{"formula": "Bi4Ti3O12", "sg": "C2/m", "case": "at 4 GPa", "xc": "GGA-PBE", "orientationally averaged effective hole mass (harmonic average) [m₀]": 1.627}
{"formula": "Ca2HP", "sg": "P-6m2", "case": "at 6 GPa", "xc": "SCAN", "orientationally averaged effective hole mass (harmonic average) [m₀]": 1.154}
{"formula": "lanthanum scandium bismuth oxide LaSc2BiO6", "sg": "R32", "xc": "GGA-PBE", "orientationally averaged effective hole mass (harmonic average) [m₀]": 3.734}
{"formula": "ScGaSb2", "sg": "P3m1", "xc": "LDA", "remark": "doubtful", "orientationally averaged effective hole mass (harmonic average) [m₀]": 0.235}
{"formula": "tin strontium zirconium oxide SnSrZr2O6", "sg": "Amm2", "xc": "GGA-PBE", "remark": "doubtful", "orientationally averaged effective hole mass (harmonic average) [m₀]": 2.946}
{"formula": "barium zirconium titanium oxide Ba2ZrTiO6", "sg": "P4/mmm", "case": "+1.5% biaxial strain parallel to (001)", "xc": "GGA-PBE", "remark": "doubtful", "orientationally averaged effective hole mass (harmonic average) [m₀]": 1.361}
{"formula": "tin tungsten oxide SnWO5", "sg": "Cc", "case": "at 2 GPa", "xc": "MS2", "remark": "doubtful", "orientationally averaged effective hole mass (harmonic average) [m₀]": 7.377}
{"formula": "Na2SnCl6", "sg": "Fm-3m", "xc": "optB88-vdW", "remark": "doubtful", "orientationally averaged effective hole mass (harmonic average) [m₀]": 1.361}
{"formula": "magnesium tantalum niobium oxide MgTaNbO6", "sg": "P-421m", "case": "under biaxial strain of +3% in the (100) plane, other dimensions fixed", "xc": "r²SCAN", "orientationally averaged effective hole mass (harmonic average) [m₀]": 2.108}
{"formula": "Ba3Zr2SnO9", "sg": "P4/mmm", "xc": "GGA-PBEsol", "orientationally averaged effective hole mass (harmonic average) [m₀]": 1.276}
{"formula": "tellurium dichloride", "sg": "P42/mnm", "xc": "GLLB-SC", "orientationally averaged effective hole mass (harmonic average) [m₀]": 2.248}
{"formula": "Pb3VMnO8", "sg": "R3m", "xc": "LDA+U", "remark": "doubtful", "orientationally averaged effective hole mass (harmonic average) [m₀]": 2.096}
{"formula": "willemite-II silicon nitride", "sg": "I-43d", "case": "uniaxially strained by +1.6% along [001]", "xc": "GFN1-xTB (tight binding)", "remark": "doubtful", "orientationally averaged effective hole mass (harmonic average) [m₀]": 2.429}
{"formula": "Sn3SiC4", "sg": "Amm2", "case": "Imm2 order", "xc": "vdW-DF-cx", "orientationally averaged effective hole mass (harmonic average) [m₀]": 0.279}
{"formula": "lanthanum yttrium tantalum oxide La2YTaO7", "sg": "Cmmm", "xc": "GGA-PBE", "orientationally averaged effective hole mass (harmonic average) [m₀]": 1.912}
{"formula": "indium aluminum nitride In5Al2N7", "sg": "C2", "case": "-0.8% biaxial strain parallel to (001)", "xc": "rev-vdW-DF2", "remark": "doubtful", "orientationally averaged effective hole mass (harmonic average) [m₀]": 0.244}
{"formula": "BGaP2", "sg": "P3m1", "case": "+0.8% biaxial strain parallel to (0001)", "xc": "PBE+D3(BJ)", "orientationally averaged effective hole mass (harmonic average) [m₀]": 0.324, "strain energy per atom [meV atom⁻¹]": 1.377, "average in-plane stress (σxx + σyy)/2 (tensile > 0) [GPa]": 1.896}
{"formula": "barium aluminum hafnium oxide BaAl2HfO6", "sg": "Imm2", "xc": "GGA-PBE", "orientationally averaged effective hole mass (harmonic average) [m₀]": 1.186}
{"formula": "ScTeCl", "case": "sheet, +2% uniaxial strain along a shortest lattice vector", "xc": "r²SCAN", "orientationally averaged effective hole mass (harmonic average) [m₀]": 1.691, "strain energy per atom [meV atom⁻¹]": 0.586, "uniaxial stress (tension positive) [N/m]": 0.228}
{"formula": "PbSb2Te4", "case": "two-dimensional crystal", "xc": "GGA-PBEsol", "orientationally averaged effective hole mass (harmonic average) [m₀]": 0.247}
{"formula": "tungsten molybdenum sulfide WMoS4", "case": "two-dimensional crystal", "xc": "GGA-PBE", "orientationally averaged effective hole mass (harmonic average) [m₀]": 0.492}
{"formula": "Ag2AsO6Ta", "sg": "R-3", "xc": "r²SCAN", "orientationally averaged effective hole mass (harmonic average) [m₀]": 1.907}
{"formula": "rhombohedral BaTiO3", "sg": "R3m", "case": "+3% biaxial strain in the (0001) plane", "xc": "GGA-PBEsol", "remark": "doubtful: the result may have an error that comes from the set-up or the analysis", "orientationally averaged effective hole mass (harmonic average) [m₀]": 1.329}
{"formula": "HfO8Si2Zr", "sg": "P2", "xc": "GGA-PBEsol", "orientationally averaged effective hole mass (harmonic average) [m₀]": 1.410}